Q: What does DFT (PBEsol) give for C interstitial at the asymmetric 86° (8 -9 1 5)/(4 -3 -1 -15) grain boundary in hcp Ru (site ranked 17 of 84 from the most stable by a learned potential, 0.97 solute atoms per nm²) (remark: not checked against measurements)?
A: The E_seg relative to the most stable site in bulk Ru (negative if bound) is -1.19 eV.